First-principles data

| Formula | System | Theory | Remark | Result |
|---|---|---|---|---|
| Ru(0001)-(1×1)-H with H in all fcc hollows | C atom (bonded to 3 H and N; one of 8 alike) of intact adsorbed Zr(NMe2)4, coverage 0.99 per nm² | PBEsol ΔSCF on r2SCAN+rVV10 geometries | not checked against measurements; partly dissociated, with a bond stretched by over 18%; a bond of the surface opens | core-level C 1s binding-energy shift (relative to C bonded to 3 H and N in gaseous Zr(NMe2)4, a mean over 8 such atoms, after adding the adsorbate-free surface's work function) -0.60 eV |
| In₀.₅Ga₀.₅As(110) surface without adsorbates | recoil ejection of Ga from the surface, kick along the outward normal to the Ga atom, which has 3 Ga-As bonds to the surface and lies 0.84 Å below the highest atom, 1.46 nm² cell at 0 K, one trajectory after a recoil of 6.373 eV | r2SCAN molecular dynamics | - | upward displacement of the Ga atom at 113.87 fs 3.51 Å; upward displacement of the Ga atom at 139.46 fs 4.04 Å; upward displacement of the Ga atom at 169.72 fs 4.57 Å; upward displacement of the Ga atom at 198.54 fs 5.01 Å |
| gas-phase ion-pair formation e⁻ + Hf(NHtBu)(OMe)3 → Hf(OMe)3⁻ + NHtBu⁺ (rearranged) + e⁻ | - | r2SCAN-D4//ωB97X-D3(BJ) | not checked against measurements | Eth (thermochemical, 0 K) 8.88 eV |
| baddeleyite-type HfO₂ | W atom occupying a Hf lattice site paired with an Al atom occupying a Hf lattice site (W_Hf–Al_Hf), charge -1, spin 1, about C1 symmetry, nucleus: W with 7 O at 2.04 to 2.20 Å, part of the defect and with the most spin | DD-PBE0 on HSE06 geometries | transition-metal guests' couplings missed their lab check; much of the isotropic part may be the PAW potential's error; the PAW potential made test molecules' isotropic parts too large; the orbital term is left out, and may be large; the isotropic part lacks core polarization | ¹⁸³W isotropic hyperfine coupling constant -199 MHz |